First-principles data

individual Ir adatom on the (2×1) reconstruction of Si(100) with all dimer atoms singly H-terminated, surface reaction allowed by HSE06+D3(BJ)//r²SCAN+rVV10 (remark: the same calculation in r2SCAN+rVV10 missed its lab check; it reacts with the surface, and a lower structure may well be missing; the program warned about an electronic state) → adsorption energy relative to the isolated gas-phase atom (positive = exothermic) 5.43 eV